Computed values

Calculations on W adatom on a free-standing 1H-NbS2 monolayer containing a single top-layer S vacancy (adatom binding site reached from the lower side) with rev-vdW-DF2 (remark: the same calculation in r2SCAN+rVV10 missed its lab check) yield a height relative to the layer mid-plane (negative below) of -1.64 Å.
With DFT-LDA, we obtain for a 5-layer stack of BN in Ab Ba Cb Ba Ab stacking (sites labeled bottom to top, uppercase for anions and lowercase for cations) (remark: not checked against measurements) an Ev vs. top-surface vacuum level of -6.035 eV and an energy of the conduction band bottom with the top-side vacuum level set to zero of -1.990 eV.
Calculations on H-covered InP(110) at a coverage of 16.3 H atoms/nm², starting from the clean surface (1.47 nm² slab cell) with r2SCAN+rVV10 (remark: a rebuilt layer, which a real surface needn't reach) yield an average Bader charge, before surface modification, on surface In atoms that receive 1 added H of 0.87 e, a post-modification mean Bader charge of surface In bound to 1 added H of 0.69 e, a starting mean length of the surviving In–P back bonds at surface In to which 1 added H will be bonded of 2.509 Å and a mean interatomic distance along intact In–P back bonds in the modified surface, for surface In binding 1 added H of 2.596 Å.
With r2SCAN+rVV10, we obtain for polar orthorhombic (Pca21) Hf0.5Zr0.5O2 with La on 6.25% of the cation sites and compensating vacancies on 1.56% of the O sites ((111) film at +1% biaxial strain, one quasi-random Hf15Zr15La2O63 cell) a La effective coordination number of 6.6, a mean interatomic distance from La to its bonded neighbors of 2.402 Å, a Hf effective coordination number of 6.7, a mean interatomic distance from Hf to its bonded neighbors of 2.138 Å, a Zr effective coordination number of 6.5 and a mean interatomic distance from Zr to its bonded neighbors of 2.146 Å.
With HSE06 on r2SCAN geometries, we obtain for heavily doped InP (F-43m) with 3.12% substitution of In by Mg ([Mg] = 6.1×10²⁰ cm⁻³) (periodically arranged neutral impurities, cell dimensions from r2SCAN+rVV10 for the undoped crystal, no spin-orbit interaction) (remark: not checked against measurements) a number of free holes contributed by each dopant atom of 1 and a theoretical EC − EV of the undoped host of 1.393 eV.
Calculations on one Sb atom on free-standing graphene with a divacancy whose 4 rim atoms each carry one H with RPBE on r2SCAN+rVV10 geometries (remark: not checked against measurements) yield a trans-sheet penetration energy barrier measured from the as-landed position of 2.76 eV.
Calculations on thermal ALD of RhSi on Si-terminated MnP-type RhSi(011) (axes b < a < c) from Rh(Me-amd)(CO)2, then SiH3CH3 (doses: 10 Pa for 2 s then 100 Pa for 10 s, with 5 s purges, Me-amd: N,N'-dimethylacetamidinate) with a mean-field microkinetic model on optB88-vdW//rev-vdW-DF2 (worse than guessing on published processes) (remark: this model missed its lab check; growth from the precursor alone may be false; the precursor already loosens a ligand as it lands; the model has no sink for the precursor's carbon, so any that stays limits growth; no growth of RhSi, with solid C favoured; that may be false, as this functional puts deposition too far uphill; not yet steady) yield a net growth per cycle of rhodium at a deposition temperature of 100 °C of 0.023 atoms/nm² and a net growth per cycle of silicon at a deposition temperature of 100 °C of 0.015 atoms/nm².
Calculations on the reaction Hf* + 4 F* + 3 SiCl4(g) → Hf vacancy + HfFCl3(g) + 3 SiFCl3(g) at a top Hf atom (originally bonded to 6 F) on a-HfOF2 (1.39 nm² slab cell) with RPBE//r2SCAN+rVV10 (remark: r2SCAN+rVV10 missed its lab check on which materials etch; one site of one small amorphous model) yield a net reaction energy per atom removed of 0.04 eV.
Calculations on chlorine replacing oxygen (ClO) in cuprite Cu2O with r2SCAN meta-GGA (remark: this charge state isn't settled) yield a Cl–Cu nearest-neighbour bond length for charge +1 of 2.15 Å, an off-center displacement of Cl (charge state +1) of 0.40 Å, a Cl–Cu nearest-neighbour bond length for charge 0 of 2.26 Å, an off-center displacement of Cl (charge state 0) of 1.59 Å, a Cl–Cu nearest-neighbour bond length for charge -1 of 2.31 Å and an off-center displacement of Cl (charge state -1) of 1.73 Å.
With HSE06 on r2SCAN+rVV10 geometries, we obtain for a 5-layer stack of MoS2 in AbA CaC BcB CbC BaB stacking (sites labeled bottom to top, uppercase for anions and lowercase for cations) (remark: not checked against measurements) a vacuum-aligned VBM at Γ (upper-side vacuum) of -5.781 eV, a projected weight of the highest-energy valence band state on layer 1 from the bottom of 13 %, a projected weight of the highest-energy valence band state on layer 2 from the bottom of 38 %, a projected weight of the highest-energy valence band state on layer 3 from the bottom of 31 %, a projected weight of the highest-energy valence band state on layer 4 from the bottom of 14 % and a projected weight of the highest-energy valence band state on layer 5 from the bottom of 3 %.
With r2SCAN+SOC, we obtain for K3Hg11 [Immm] (relaxed using the r2SCAN functional, a the shortest axis and c the longest) a product of bulk resistivity and electron mean free path for current along a, with constant mean free path of 27.0 ×10⁻¹⁶ Ω m², a ρ₀λ product along b (constant mean free path approximation) of 36.6 ×10⁻¹⁶ Ω m², a resistivity–mean free path product for transport along c, constant-λ approximation of 34.2 ×10⁻¹⁶ Ω m² and a product of bulk resistivity and electron mean free path ρ0λ (constant λ, conductivity averaged over directions) of 32.1 ×10⁻¹⁶ Ω m².
With r2SCAN + a Boltzmann size-effect model, we obtain for Cu3Au-type PtCu3 (monocrystalline with (111) top facet, current flow along [10-1], zero surface specularity) (remark: not checked against measurements; its bulk resistivity comes from a calculation that missed its lab check) an electrical resistivity at T = 295 K for a square cross-section interconnect line with 5 nm width of 21.9 uOhm cm, an electrical resistivity at T = 295 K for a square cross-section interconnect line with 10 nm width of 12.5 uOhm cm and an electrical resistivity at T = 295 K for a square cross-section interconnect line with 20 nm width of 7.78 uOhm cm.